Computed values

| crystal | space group | theory | number density of carriers of each sign without doping at 600 K [cm^-3] | number density of carriers of each sign without doping at 900 K [cm^-3] |
|---|---|---|---|---|
| orthorhombic Ag2SnSiTe4 | Fmm2 | HSE06 with spin–orbit coupling | 3.1e+16 | 6.5e+17 |